crystal	system	method	remark	log10 of the uptake selectivity for W(110) over Si3N4 (ratio of rates) at 250 °C	log10 of the uptake selectivity for W(110) over Si3N4 (ratio of rates) at 400 °C	log10 of the uptake selectivity for W(110) over Si3N4 (ratio of rates) at 550 °C
bare W(110) vs. amorphous Si3N4, NH2 and NH densities 4.3 and 4.3 nm⁻²	initial uptake of MoF6 after the inhibitor 3-hexyne (100 Pa; a layer with a one-molecule gap in each cell wherever it stays), precursor at 10 Pa	transition-state theory on rev-vdW-DF2//r²SCAN+rVV10 (no better than guessing on published processes)	this method missed its lab check on sticking probabilities; first steps on ideal surfaces, not a film's selectivity; one patch of a glass that a learned potential made; the slab has a lower form; this approach missed its lab check on selectivity; uptake on W(110) may be too high	2.2	2.9	3.3